Simulation summary

Task: estimate the HSE06 hybrid DFT result for FeOCl-type TiNI.
Answer: calculated direct band gap 0.44 eV and calculated E_gap with SO coupling 0.37 eV

Q: What does HSE06 hybrid DFT give for trigonal SrIr2P2 (space group P3_221)?
A: The calculated direct band gap is 0.62 eV and the calculated E_gap with SO coupling is 0.51 eV.

Q: What does HSE06 hybrid DFT give for orthorhombic SrPtO3 (space group Pnma)?
A: The calculated direct band gap is 3.06 eV.

Task: estimate the HSE06+D3 result for HgCdO2 (space group C2/m).
Answer: calculated direct band gap 2.09 eV, calculated E_gap with SO coupling 2.09 eV, ρ_calc 9.50 g/cm³ and formation energy ΔEcp relative to the most competing phases -10 meV/atom

Q: What does HSEsol give for monoclinic LiCd5InS7 (space group Pm)?
A: The calculated direct band gap is 2.03 eV, the calculated E_gap with SO coupling is 2.02 eV, the ρ_calc is 4.55 g/cm³ and the formation energy ΔEcp relative to the most competing phases is 51 meV/atom.

Q: What does r2SCAN meta-GGA give for orthorhombic InAlO3 (space group Pna2_1)?
A: The calculated direct band gap is 3.00 eV.

Task: estimate the HSE06 hybrid DFT result for triclinic PbSbF7 (space group P-1).
Answer: calculated direct band gap 5.61 eV

Q: What does HSE06 hybrid DFT give for trigonal CsTaWN4 (space group P-3)?
A: The calculated direct band gap is 2.92 eV.

Task: estimate the HSE06 hybrid DFT result for monoclinic Cu2CdSnTe3S (space group Cm).
Answer: calculated direct band gap 0.73 eV and calculated E_gap with SO coupling 0.59 eV

Task: estimate the HSE06 hybrid DFT result for tetragonal Zn2SnS4 (space group I-4).
Answer: calculated direct band gap 2.58 eV and calculated E_gap with SO coupling 2.56 eV

Task: estimate the HSE06 hybrid DFT result for calcite (CaCO3).
Answer: calculated direct band gap 7.32 eV

Q: What does r2SCAN+U+rVV10 give for trigonal Co4(TeO6)(TeO3) (space group P-3)?
A: The calculated direct band gap is 1.76 eV.

Q: What does HSE06 hybrid DFT give for rhombohedral Ag3Ti4S8 (space group R3m)?
A: The calculated direct band gap is 1.05 eV.

Q: What does HSE06 hybrid DFT give for monoclinic LiCaB9 (space group C2/m)?
A: The calculated direct band gap is 0.53 eV.

Task: estimate the HSEsol result for monoclinic Li6SrCa3P2N8 (space group P2_1/c).
Answer: calculated direct band gap 2.86 eV, calculated E_gap with SO coupling 2.69 eV, ρ_calc 2.95 g/cm³ and formation energy ΔEcp relative to the most competing phases 15 meV/atom

Q: What does HSE06 hybrid DFT give for triclinic ZnPSe2S (space group P-1)?
A: The calculated direct band gap is 3.34 eV, the ρ_calc is 3.61 g/cm³ and the formation energy ΔEcp relative to the most competing phases is 6 meV/atom.